ordered Hf₀.₅Zr₀.₅O₂ [Cmmm], Mnᵢ | r²SCAN (remark: a lower state may be missing) | local magnetic moment on the Mn atom in charge state +3, within its PAW sphere 3.61 μ_B | local magnetic moment on the Mn atom in charge state +2, within its PAW sphere 4.34 μ_B | local magnetic moment on the Mn atom in charge state +1, within its PAW sphere 3.83 μ_B